{"formula": "trigonal Ta2MoSi2C5", "sg": "P3m1", "case": "ordering with P3m1 symmetry, 0% of pairs unlike", "xc": "rMS-RPBEl", "remark": "doubtful: it includes the strain energy of another functional's geometry", "energy relative to the P3m1 ordering with 43% unlike pairs [meV per atom]": -96.75}